{"formula": "ordered AlSe₀.₇₅S₀.₂₅", "sg": "P3m1, #156", "case": "Ge on the Al site (Ge_Al) (site 3 of 4), 1 in 16", "xc": "r2SCAN+D3(BJ)", "remark": "doubtful", "net spin magnetic moment per cell [Bohr magnetons]": 0.099, "maximum atom-resolved spin moment [Bohr magnetons]": 0.003}
{"formula": "In3AlN4", "sg": "P3m1", "case": "C substituting for N (site 3 of 4), 25% C", "xc": "rSCAN", "remark": "doubtful", "net spin magnetic moment per cell [Bohr magnetons]": 0.235, "maximum atom-resolved spin moment [Bohr magnetons]": 0.078}
{"formula": "CoPdSi", "sg": "P6̄2m, #189", "case": "Ge on the Si site (Ge_Si) (next to 6 Co and 3 Pd), 1 in 9", "xc": "r2SCAN", "remark": "doubtful", "net spin magnetic moment per cell [Bohr magnetons]": 10.16}
{"formula": "La₄MgOS₆", "sg": "P6₃mc, #186", "case": "Bi on the Mg site (Bi_Mg), 1 in 4", "xc": "r2SCAN", "net spin magnetic moment per cell [Bohr magnetons]": 1, "maximum atom-resolved spin moment [Bohr magnetons]": 0.171}
{"formula": "spinel CoCr₂O₄", "sg": "Fd3̄m, #227", "case": "neutral Co vacancy defect (Vac_Co), 28-atom cell", "xc": "r2SCAN", "net spin magnetic moment per cell [Bohr magnetons]": 13, "maximum atom-resolved spin moment [Bohr magnetons]": 2.756}
{"formula": "ordered Mg₀.₅Zn₀.₅O", "sg": "P3m1, #156", "case": "N on the O site (N_O) (next to 3 Mg and 1 Zn), 1 in 16", "xc": "LDA", "net spin magnetic moment per cell [Bohr magnetons]": 1, "maximum atom-resolved spin moment [Bohr magnetons]": 0.717}
{"formula": "Zr₃S₄Se₂", "case": "neutral Zr vacancy defect (Vac_Zr) (site 2 of 2) in a sheet, 27-atom cell", "xc": "LDA", "remark": "doubtful: the moment doesn't fit the electron count, so bands are partly filled on this k-mesh", "net spin magnetic moment per cell [Bohr magnetons]": 1.5, "maximum atom-resolved spin moment [Bohr magnetons]": 0.296}
{"formula": "HfZr3O8", "sg": "Amm2", "case": "N substituting for O (site 1 of 6), 6.25% N", "xc": "PBE", "net spin magnetic moment per cell [Bohr magnetons]": 1, "maximum atom-resolved spin moment [Bohr magnetons]": 0.520}
{"formula": "BSbO₄", "sg": "I4̄, #82", "case": "neutral B vacancy defect (Vac_B), 24-atom cell", "xc": "r2SCAN+D4", "net spin magnetic moment per cell [Bohr magnetons]": 3, "maximum atom-resolved spin moment [Bohr magnetons]": 0.557}
{"formula": "LiPF6", "sg": "R-3", "case": "neutral F vacancy, under +3% of biaxial strain in the (0001) plane (on the ordered crystal's own axes), 32-atom cell", "xc": "PBE", "net spin magnetic moment per cell [Bohr magnetons]": 1, "maximum atom-resolved spin moment [Bohr magnetons]": 0.303}
{"formula": "rutile-type SiO₂", "case": "neutral Si vacancy defect (Vac_Si), 48-atom cell", "xc": "PBE", "remark": "doubtful: the moment doesn't fit the electron count, so bands are partly filled on this k-mesh", "net spin magnetic moment per cell [Bohr magnetons]": 3.006, "maximum atom-resolved spin moment [Bohr magnetons]": 0.328}
{"formula": "spinel CdIn₂O₄", "case": "neutral antisite Cd on the In sublattice (Cd_In), 28-atom cell", "xc": "PBE+D3", "remark": "doubtful: a missing or small moment may come from starting with too little spin, or none", "net spin magnetic moment per cell [Bohr magnetons]": 0.000, "maximum atom-resolved spin moment [Bohr magnetons]": 0.000}
{"formula": "α-Si₃N₄", "sg": "P31c, #159", "case": "neutral N vacancy defect (Vac_N) (site 1 of 4), 28-atom cell", "xc": "PBEsol+D3", "net spin magnetic moment per cell [Bohr magnetons]": 1, "maximum atom-resolved spin moment [Bohr magnetons]": 0.385}
{"formula": "AuCrS₂", "sg": "R3̄m, #166", "case": "neutral antisite Cr on the Au sublattice (Cr_Au), 32-atom cell", "xc": "LAK", "net spin magnetic moment per cell [Bohr magnetons]": 5, "maximum atom-resolved spin moment [Bohr magnetons]": 4.126}
{"formula": "LuAlO₃", "sg": "R3c, #161", "case": "Cd on the Al site (Cd_Al), 25% Cd", "xc": "LDA", "net spin magnetic moment per cell [Bohr magnetons]": 0.996, "maximum atom-resolved spin moment [Bohr magnetons]": 0.081}
{"formula": "Mg₃Zn₂CdO₆", "sg": "P31m, #157", "case": "Cu on the Zn site (Cu_Zn), 1 in 6", "xc": "PBE+U", "net spin magnetic moment per cell [Bohr magnetons]": 0.999, "maximum atom-resolved spin moment [Bohr magnetons]": 0.579}